Q: What does LAK give for titania(B) in C2/m (remark: doubtful: it includes the strain energy of another functional's geometry)?
A: The heat of formation is -3.4 eV per atom.
Measurements on TiO2 (rutile, P42/mnm) find a formation enthalpy of -945 kJ/mol (298.15 K).

Q: What does DFT (LDA) give for InGa₃AlPAs₄ in Cm (remark: doubtful: it includes the strain energy of another functional's geometry)?
A: The heat of formation is -0.3 eV per atom.

Task: estimate the r²SCAN+SOC result for RuIrSi2 in P4/mmm (remark: doubtful: it includes the strain energy of another functional's geometry).
Answer: heat of formation -0.4 eV per atom

Q: What does DFT-r2SCAN give for a 2D sheet of Bi₃Se₄ in R3̄m (1L nanosheet) (remark: doubtful: it includes the strain energy of another functional's geometry)?
A: The heat of formation is -0.3 eV per atom.

Q: What does PBE+D3(BJ) give for rock-salt lanthanum monotelluride in Fm3̄m?
A: The heat of formation is -1.6 eV per atom.
In experiments on it, the formation enthalpy is -279.2 kJ/mol (298 K, Knudsen effusion mass spectrometry).

Task: estimate the PET-OMat-S+D3(BJ) (machine-learned potential) result for Cd3ZnSe2Te2 in P3m1.
Answer: heat of formation -0.4 eV per atom

Task: estimate the MACE-MPA-0 (machine-learned potential) result for ordered PbS₀.₈Se₀.₂ in C2/m.
Answer: heat of formation -0.5 eV per atom

Task: estimate the DFT-PBEsol result for ordered PtAl₀.₂₅Ga₁.₇₅ in P4̄3m.
Answer: heat of formation -0.6 eV per atom

Q: What does DFT (LDA) give for NaGaTe₂ in I4̄2d?
A: The heat of formation is -0.5 eV per atom.

Task: estimate the PET-OMat-S (machine-learned potential) result for CsSc₃Au₂Te₆ in C2/m.
Answer: heat of formation -1.0 eV per atom

Task: estimate the DFT-PBE result for Li₂La₂In₁₁Ga in Fmm2 (remark: doubtful: it includes the strain energy of another functional's geometry).
Answer: heat of formation -0.3 eV per atom

Q: What does MACE-MPA-0 (machine-learned potential) give for GaAl₄P₄As in Cm?
A: The heat of formation is -0.6 eV per atom.